First-principles data

* first transition state in the aqueous cleavage of the Sn-O bond of Sn(OH)3-OIn(OH)2(H2O) (a cluster model of an oxide of In, Ga, Zn or Sn, such as IGZO or ITO) by HF2⁻, 3 further explicit waters, etchant at 1 mol/L, a path on which the metal first binds the new group; at this point: Sn-F forms: ωB97M-V/SMD//B3LYP-D4 Sn–O(leaving group) Wiberg bond index 0.40, IAO charge on the central Sn atom 1.94 e, IAO charge on the leaving O -0.88 e, Sn-F WBO (bond being formed) 0.07
* the first transition state in the aqueous cleavage of the Sn-O bond of Sn(CH3)2(OH)-OSn(OH)2CH3 (a cluster model of a tin-oxo resist) by F⁻, 3 further explicit waters, etchant at 1 mol/L, a path on which the metal first binds the new group; at this point: Sn-F forms and Sn-O breaks: ωB97M-V/SMD//B3LYP-D4 Sn–O(leaving group) Wiberg bond index 0.53, IAO charge on the central Sn atom 1.75 e, IAO charge on the leaving O -0.89 e, Sn-F WBO (bond being formed) 0.05
* second transition state in the aqueous cleavage of the Sn-O bond of Sn(OH)3-OSn(OH)2CH3 (a cluster model of a tin-oxo resist) by H2O2 (keeping its O-O bond), 3 further explicit waters, etchant at 1 mol/L, a path on which the metal first binds the new group; at this point: H transfer: ωB97M-V/SMD//B3LYP-D4 Sn–O(leaving group) Wiberg bond index 0.38, IAO charge on the central Sn atom 1.93 e, IAO charge on the leaving O -0.86 e
* second intermediate in the aqueous cleavage of the Sn-O bond of Sn(OH)3-OIn(OH)2(H2O) (a cluster model of an oxide of In, Ga, Zn or Sn, such as IGZO or ITO) by H3PO4, 3 further explicit waters, etchant at 1 mol/L, a path on which the metal first binds the new group; at this point: with the bond whole and a new group other than water on the metal: ωB97M-V/SMD//B3LYP-D4 Sn–O(leaving group) Wiberg bond index 0.20, IAO charge on the leaving O -0.70 e
* first transition state in the aqueous cleavage of the Sn-O bond of Sn(CH3)2(OH)-OSn(OH)2CH3 (a cluster model of a tin-oxo resist) by HF with H3O⁺, 3 further explicit waters, etchant at 1 mol/L, its parts already together, a path on which the metal first binds the new group; at this point: Sn-F forms and H transfer: ωB97M-V/SMD//B3LYP-D4 Sn–O(leaving group) Wiberg bond index 0.40, IAO charge on the central Sn atom 1.73 e, IAO charge on the leaving O -0.84 e, Sn-F WBO (bond being formed) 0.07